Computed values

formula	symmetry	system	functional	avg. distance from Hf to its 6 NNs [Å]
TiHfLaKO6	Pmm2	(2,2) superlattice	PBEsol	2.045